DFT (r2SCAN) predicts that Mg₂Zr₃N₅(100) surface [No. 12] has a surface formation energy of 1.6 J/m2.
r2SCAN+rVV10 predicts that La₃₂BTe₂₃(211) surface [No. 82] has a surface formation energy of 0.9 J/m2.
DFT (r2SCAN) predicts that Pb₄CuV₃O₁₂(022̄1) surface [No. 147] has a surface formation energy of 0.3 J/m2.
DFT (r2SCAN) gives Ti₂₉N₃₅(001) surface [No. 87] a surface formation energy of 1.3 J/m2.